First-principles data

FeV2S4 in C2/m, (110) surface, ending in S over V by DFT-r2SCAN → sphere-integrated magnetisation of the outermost vanadium atoms 1.11 μB, sphere-integrated magnetisation of the outermost iron atoms 3.29 μB
Cr3Pt in Pm-3n, (111) surface, ending in half a plane of Pt over 3 Cr by DFT-r2SCAN → sphere-integrated magnetisation of the outermost chromium atoms 3.50 μB
iron oxide Fe3O4 in #74, (1 1 0) surface, outermost layer a half-occupied layer of Fe, subsurface Fe2O4 by DFT-r2SCAN → sphere-integrated magnetisation of the outermost iron atoms 3.15 μB
Ca2FeGaO5 in Pnma, (100) surface, ending in 2 O over O by r²SCAN+U → sphere-integrated magnetisation of the outermost iron atoms 3.66 μB